Calculated properties

## Si₃N₄(0001) (β phase, OH: 6.0 nm⁻², NH: 6.0 nm⁻²), adsorbed product of the step O-H* + ZnEt2 → O-ZnEt* + C2H6, adsorption density 0.67 nm⁻²
r²SCAN on r²SCAN+rVV10 geometries results
remark: the surface is metastable, as it has a lower form; the product may have lower forms
adsorbate-induced vacuum level shift relative to the adsorbate-free surface: -0.34 eV

## hydroxylated α-Al2O3(0001), with 15.3 bridging OH per nm², adsorbed product of the step (O)2AlCl* + H2O → (O)2Al(OH)* + HCl (earlier: AlCl3 monomer binds at O-H and loses Cl as HCl, then the grafted group loses Cl as HCl to another O-H), coverage 0.73 per nm²
r²SCAN on r²SCAN+rVV10 geometries results
remark: the product may have lower forms
adsorbate-induced vacuum level shift relative to the adsorbate-free surface: 0.59 eV

## bare Si0.5Ge0.5(100), with buckled dimers (p(2×2)), intact adsorbed SiH2I2, coverage 0.82 per nm²
r²SCAN on r²SCAN+rVV10 geometries results
remark: one random arrangement of the alloy; at best metastable, as a reacted form is lower
adsorbate-induced vacuum level shift relative to the adsorbate-free surface: -0.51 eV

## amorphous SiO2 with 2.1 OSiMe3 and 2.1 OH per nm², intact adsorbed HfI4, coverage 0.69 per nm²
r²SCAN on r²SCAN+rVV10 geometries results
remark: one small patch, and a learned potential made the glass; the surface is metastable, as it has a lower form
adsorbate-induced vacuum level shift relative to the adsorbate-free surface: 0.81 eV

## hydroxylated monoclinic HfO2(-111), with 2.3 terminal OH and 2.3 bridging OH per nm², adsorbed product of the step O-Zr(NMe2)3* + H2O → O-Zr(NMe2)2(OH)* + HNMe2 (earlier: Zr(NMe2)4 binds at O-H and loses NMe2 as HNMe2), coverage 0.76 per nm²
r²SCAN on r²SCAN+rVV10 geometries results
remark: the product may have lower forms
adsorbate-induced vacuum level shift relative to the adsorbate-free surface: -0.68 eV

## NH₂/H-terminated Si(100)-(2×1) (one of each per dimer, all NH₂ on the same side of the dimer row), intact adsorbed SiF4, adsorption density 0.85 nm⁻²
r²SCAN on r²SCAN+rVV10 geometries results
adsorbate-induced vacuum level shift relative to the adsorbate-free surface: 0.59 eV

## AlN(0001), with NH2 on three in four of the top Al atoms and NH3 on the rest, reacted CO2 (turned into CH2NO2 (with NH2 from the slab, on Al)), coverage 1.00 per nm²
r²SCAN on r²SCAN+rVV10 geometries results
remark: the slab has an unscreened polarization field; other products may be lower
adsorbate-induced vacuum level shift relative to the adsorbate-free surface: 0.37 eV